Li6BaBi2Te (R3m) by HSE06+D3 → enthalpy of formation -1.0 eV/atom
SrTa2O6 (P4/mmm), carriers: electrons by HSE06 hybrid DFT → HSE06 minimum same-k energy spacing from the lowest conduction band to the next near the conduction band minimum (up to 5 eV) 0.08 eV
CsAgCuVTe4 (Ama2) by r2SCAN+rVV10 → calculated density 5.54 g/cm^3, cohesive energy (E_coh) 3.38 eV/atom
BaMg₃GeN₄ (Cm, monoclinic) by r2SCAN, of the electrons alone, at long wavelengths → real part of the refractive index 2.363, Δn 0.052
In₂Ga₂AsP₃ (C2, monoclinic) by ensemble Monte Carlo (on r2SCAN's valleys corrected by HSE06) → average electron transit velocity for the first 50 nm traveled in a 100 kV/cm field 4.68 10⁷ cm/s, electron drift velocity at 100 kV/cm 0.87 10⁷ cm/s
CsGaTe₂ (C2/c, monoclinic) by HSEsol → magnetization M 0.0 μB/atom
NdNiGe₃ (Cmmm, orthorhombic), (111) surface plane, treated as non-magnetic by r2SCAN meta-GGA → E_vac − E_F 3.8 eV
CaNiCo2O6 (Cmcm) by DD-r2SCANH → excess of the smallest direct bandgap over the fundamental bandgap at the DD-r2SCANH level 0.05 eV
Pt₂ThSe₄ (I4₁/a, tetragonal) by Meep, on r2SCAN+rVV10 with the gap of HSE06 → WGP ER (λ = 248 nm) 49.9 dB, optical transmission through the wire-grid polarizer (WGP) at 248 nm 40 %
ZnP₂ (P4₁2₁2, tetragonal) by r2SCANh → magnetization M 0.0 μB/atom
K₃TlF₆ (P2₁/c, monoclinic) by HSE06 hybrid DFT → calculated direct band gap 5.94 eV
Hf4TaMo7 (R-3m) by r2SCAN meta-GGA → enthalpy of formation -0.2 eV/atom
K2Ag (I4/mcm) by r2SCAN meta-GGA → shear modulus G 5 GPa, Young modulus 13 GPa
Gd₂Mn₂Ni₅Cu₃ (Cmcm, orthorhombic), (001) surface plane by r2SCAN meta-GGA → E_surf 1.8 J/m^2
NaGeN (R3m, rhombohedral) by HSE06+D3 → calculated direct band gap 3.39 eV, calculated density 4.51 g/cm^3, energy above the convex hull of competing phases 36 meV atom⁻¹
ordered Hf₀.₅Zr₀.₅Al₃ (I4/mmm, tetragonal) by r2SCAN meta-GGA → B_0 112 GPa